* clean Ir(111), C atom (in CO; bonded to O, and to Ir of the surface) of reacted Co(CO)3(NO) (split into C2CoNO3 (on Ir) and CO (on Ir)), coverage 0.98 per nm²: r2SCAN+rVV10 (remark: other products may be lower) length of the C–O bond 1.15 Å, C(adsorbate)-Ir(surface) bond distance 1.84 Å, z coordinate relative to the highest non-hydrogen atom of the slab without adsorbate 2.0 Å